| Formula | Symmetry | Case | Method | Remark | Result |
|---|---|---|---|---|---|
| silicon (100) surface, initially bare with p(2×2) buckled dimers, with 3.4 × 10¹⁴ F atoms/cm² adsorbed | - | removal of one surface atom as SiF2(g), in-plane supercell area: 1.18 nm2 | HSE06//r2SCAN+rVV10 | not checked against measurements; an upper bound | removal energy at the easiest site found, with any ligands taken from the surface 4.66 eV |
| aqueous Si-N bond scission in Si(OH)3-N(SiH3)2 (a cluster representing silicon nitride) by H3PO4 in the presence of H3O⁺ | - | associative route in 1 M pre-associated etchant with 3 extra explicit solvent waters | B3LYP-D4/C-PCM | this method missed its lab check; ωB97M-V's Si-N barriers are far below those from measured etch rates | rise in G at 25 °C evaluated between the same two points as the ωB97M-V barrier 46.7 kJ mol⁻¹ |
| gaseous RuCp | - | name: (cyclopentadienyl)ruthenium | r2SCAN-D4//ωB97X-D3(BJ) | - | IE_v 5.75 eV |
| h-BN | P63/mmc | Pt on B's site | DD-RSH-CAM | - | most positive thermodynamically stable charge state 1 e; minimum stable charge state -3 e |
| Zr5AlSb3 | P63/mcm | r2SCAN structure | PBEsol | - | average Fermi velocity 3.07 ×10⁵ m/s |
| 1T-ZrS2 monolayer, free-standing, with adjacent upper-face and lower-face S vacancies at minimum separation and one Sb atom | - | adsorbed state, relaxed | r2SCAN+rVV10 | the spin state depends on the k-mesh | Hirshfeld spin moment of Sb 0.00 Bohr magnetons; N↑ − N↓ 1 Bohr magnetons |
| vapor-phase elimination of atomic H from H2NO to give HNO | - | - | B2GP-PLYP-D3(BJ)//ωB97X-D3(BJ) | not checked against measurements | BDE(0 K) 2.74 eV |
| gas-phase reaction e + SnHBr → SnH + Br⁺ + 2e | - | - | CCSD(T)//ωB97X-D3(BJ) | not checked against measurements | thermodynamic threshold (T = 0 K) 14.94 eV |
| bromine-doped 2H-WS2 (P63/mmc) at a doping level of 7.7×10²⁰ atoms/cm³ (2.08% S-site substitution) | - | ordered uncharged dopants in a bulk layered crystal, r2SCAN+rVV10-optimized lattice of the undoped material, spin-orbit effects ignored | TASK on r2SCAN+rVV10 geometries | not checked against measurements; its carriers are neither clearly free nor bound | magnetic moment per dopant atom 0.67 Bohr magnetons; on-site magnetic moment of bromine 0.03 Bohr magnetons; magnetic moment μNN on the neighbors of Br 0.47 Bohr magnetons |
| amorphous phase of InGaZnO4 (3 K/ps quench) | - | O atom (bonded to 1 Ga and 3 Zn; 2.94 Å from the defect) at interstitial H (charge -1; as H on metal; nearest metals Zn at 1.8 Å, Zn at 2.0 Å, Ga at 2.0 Å, Ga at 2.8 Å and Zn at 3.1 Å) | HSE06 on r2SCAN geometries | such values missed their lab check; a learned potential made the glass; usually not the lowest form at this charge | ¹⁷O quadrupole coupling C_Q (eQV_zz/h) -3.20 MHz |
| cation-anion co-doped m-HfO2 (P21/c), La on 3.12% of cation sites, F on 1.56% of anion sites | - | fully relaxed Hf31LaO63F supercell, one special quasi-random structure | r2SCAN+rVV10 | not checked against measurements | polycrystalline bulk modulus in the Hill approximation 181 GPa; shear modulus (Voigt–Reuss–Hill average) 99 GPa |
| gas-phase dissociation Te(tBu)F⁺ → Te(tBu)⁺ + F | - | - | ωB97M-V//ωB97X-D3(BJ) | not checked against measurements | dissociation energy at 0 K 3.50 eV |